Computed values

Al2GaInSb4 (space group I-42m), neutral In on the Al site, 32-atom cell, from the pure elements / LDA / E<sub>f</sub>: 0.24 eV
tetragonal HfPdNi<sub>2</sub>Ge<sub>2</sub> (space group P4mm), neutral antisite nickel on the hafnium sublattice (Ni<sub>Hf</sub>), 24-atom cell, from the pure elements / PBEsol / E<sub>f</sub>: 1.28 eV
monoclinic Ga<sub>5</sub>AlAs<sub>6</sub> (space group Pm), neutral missing arsenic atom (v<sub>As</sub>) (site 4 of 6), 24-atom cell, from the pure elements / r²SCAN (remark: doubtful) / E<sub>f</sub>: 3.49 eV
SrBiS<sub>2</sub>F, neutral missing sulfur atom (v<sub>S</sub>) (5-fold site) in a sheet, 20-atom cell, from the pure elements / PBEsol (remark: doubtful) / E<sub>f</sub>: 1.78 eV
AlCu (space group C2/m), neutral Cu-on-Al antisite, 36-atom cell, Al-rich / r²SCAN (remark: doubtful: it includes the strain energy of another functional's geometry) / E<sub>f</sub>: 0.22 eV
rhombohedral ordered Si<sub>0.5</sub>Ge<sub>0.5</sub> (space group R3m), neutral antisite germanium on the silicon sublattice (Ge<sub>Si</sub>) (next to 1 Ge and 3 Si), under +2.4% of biaxial strain in the (0001) plane ({111} on the underlying cubic axes), 32-atom cell, Si-rich / PET-OMAD-S (machine-learned potential) / E<sub>f</sub>: -0.11 eV
monoclinic ordered Sb<sub>2</sub>S<sub>1.5</sub>Se<sub>1.5</sub> (space group Pm), neutral missing antimony atom (v<sub>Sb</sub>) (next to 3 S and 3 Se), 40-atom cell, from the pure elements / r2SCAN+D3(BJ) / E<sub>f</sub>: 2.68 eV
orthorhombic HfZrN (space group Pmn2<sub>1</sub>), neutral missing zirconium atom (v<sub>Zr</sub>), 24-atom cell, from the pure elements / r²SCAN / E<sub>f</sub>: 3.96 eV
tetragonal ordered Cs<sub>0.5</sub>Rb<sub>0.5</sub> (space group P4/mmm), neutral antisite cesium on the rubidium sublattice (Cs<sub>Rb</sub>), 32-atom cell, Cs-rich / LDA (remark: doubtful: it includes the strain energy of another functional's geometry) / E<sub>f</sub>: -0.02 eV
hexagonal TiMoTe<sub>4</sub> (space group P-6m2), neutral oxygen interstitial (O<sub>i</sub>), 24-atom cell, from the pure elements / rev-vdW-DF2 / E<sub>f</sub>: -2.70 eV
trigonal HfZrCrN<sub>3</sub> (space group P3m1), neutral interstitial nitrogen (N<sub>i</sub>), 36-atom cell, from the pure elements / r²SCAN (remark: doubtful: it includes the strain energy of another functional's geometry) / E<sub>f</sub>: 2.65 eV
rhombohedral Y<sub>2</sub>Ru<sub>3</sub>Co (space group R-3m), neutral antisite ruthenium on the cobalt sublattice (Ru<sub>Co</sub>), 24-atom cell, from the pure elements / PBEsol / E<sub>f</sub>: 0.02 eV
rhombohedral InAlAsSb (space group R3m), neutral antisite indium on the arsenic sublattice (In<sub>As</sub>), 28-atom cell, from the pure elements / PET-MAD-S 1.6 (machine-learned potential) / E<sub>f</sub>: 0.97 eV
tetragonal Ga<sub>2</sub>AlP<sub>3</sub> (space group I-4m2), neutral antisite gallium on the aluminum sublattice (Ga<sub>Al</sub>), 30-atom cell, from the pure elements / SevenNet-0 (machine-learned potential) / E<sub>f</sub>: 0.46 eV
tetragonal Ba<sub>2</sub>ZrSnO<sub>6</sub> (space group P4/mmm), neutral interstitial barium (Ba<sub>i</sub>), 30-atom cell, from the pure elements / LDA (remark: doubtful: it includes the strain energy of another functional's geometry) / E<sub>f</sub>: 8.81 eV
PdPtSTe (space group Pmm2), neutral Pd-on-Pt antisite, 32-atom cell, from the pure elements / SevenNet-0 (machine-learned potential) / E<sub>f</sub>: -0.22 eV
tetragonal Ag<sub>2</sub>InGaS<sub>4</sub> (space group I-4), neutral missing indium atom (v<sub>In</sub>), 32-atom cell, from the pure elements / PET-OMat-S+D3(BJ) (machine-learned potential) / E<sub>f</sub>: 4.09 eV
triclinic ordered InSe<sub>0.5</sub>S<sub>0.5</sub> (space group P1), neutral missing selenium atom (v<sub>Se</sub>) (site 2 of 4), 32-atom cell, from the pure elements / revPBE+D3(BJ) (remark: doubtful: it includes the strain energy of another functional's geometry) / E<sub>f</sub>: 2.23 eV
Ag (space group Fm-3m), neutral C interstitial, 27-atom cell, from the pure elements / LDA (remark: doubtful: it includes the strain energy of another functional's geometry) / E<sub>f</sub>: 3.67 eV
Cd2HgS3 (space group P3m1), neutral Hg-on-Cd antisite (site 2 of 2), under -1% of biaxial strain in the (0001) plane ({111} on the underlying cubic axes), 24-atom cell, from the pure elements / PBE / E<sub>f</sub>: 1.04 eV
hafnium disulphide, neutral missing sulfur atom (v<sub>S</sub>) in a sheet, 36-atom cell, Hf-rich / PBE (remark: doubtful: it includes the strain energy of another functional's geometry) / E<sub>f</sub>: -0.23 eV
ZrTi3Si8 (space group Amm2), neutral Si vacancy (next to 2 Si, 4 Ti and 2 Zr), 36-atom cell, from the pure elements / r²SCAN / E<sub>f</sub>: 0.91 eV
rhombohedral ordered AlAs<sub>0.5</sub>Sb<sub>0.5</sub> (space group R3m), neutral antisite arsenic on the aluminum sublattice (As<sub>Al</sub>) (next to 3 As and 1 Sb), 28-atom cell, from the pure elements / PBE / E<sub>f</sub>: 1.63 eV
rhombohedral MoAl<sub>5</sub> (space group R-3c), neutral missing molybdenum atom (v<sub>Mo</sub>), 48-atom cell, Al-rich / LDA (remark: doubtful: it includes the strain energy of another functional's geometry) / E<sub>f</sub>: 1.51 eV